Simulation summary

BEEF-vdW on rev-vdW-DF2 geometries gives an ordered monolayer of the thiol C11H24OS (R-SH → RS* + ½ H2, R = 11-hydroxyundecyl) on clean Cu(100) single-crystal surface (molecular coverage 4.51 nm⁻², 2 per periodic cell) (remark: not checked against measurements; without the metal adatoms that real thiolates bind) a ΔE_rxn per molecule (vs uncoated surface + gas, negative if favourable) of -1.83 eV.
rev-vdW-DF2 gives an ordered monolayer of the carboxylic acid C12H24O2 (R-COOH → RCOO* + ½ H2, R = undecyl) on clean Mo(110) single-crystal surface (molecular coverage 3.58 nm⁻², 1 per periodic cell) (remark: not checked against measurements; a carboxylate has bent over, and binds through its carbon too) a ΔE_rxn per molecule (vs uncoated surface + gas, negative if favourable) of -3.24 eV and a ΔE_rxn per unit area (vs uncoated surface + gas, negative if exothermic) of -11.6 eV/nm².
rev-vdW-DF2 gives an ordered monolayer of the aminosilane C8H21NSi (O-H* + R-SiMe2(NMe2) → O-SiMe2R* + HNMe2, R = butyl) on hydroxylated α-Al2O3(0001), with 15.3 bridging OH per nm² (2.04 molecules per nm², 2 per cell) (remark: not checked against measurements) a ΔE_rxn per molecule (vs uncoated surface + gas, negative if favourable) of -0.61 eV and a ΔE_rxn per unit area (vs uncoated surface + gas, negative if exothermic) of -1.2 eV/nm².
optB88-vdW on rev-vdW-DF2 geometries gives an ordered monolayer of the carboxylic acid C13H26O2 (R-COOH → RCOO* + H*, R = dodecyl, H* on a surface anion) on bare anatase TiO2(101) (2.58 molecules per nm², 1 per cell) (remark: not checked against measurements) a ΔE_rxn per molecule (vs uncoated surface + gas, negative if favourable) of -2.68 eV.
BEEF-vdW on rev-vdW-DF2 geometries gives an ordered monolayer of the thiol C6H6S (R-SH → RS* + H*, R = phenyl, H* on a surface anion) on bare (001)-oriented monoclinic HfO2 surface (molecular coverage 2.53 nm⁻², 2 per periodic cell) (remark: not checked against measurements; includes a rearrangement of the surface) a ΔE_rxn per molecule (vs uncoated surface + gas, negative if favourable) of -1.37 eV.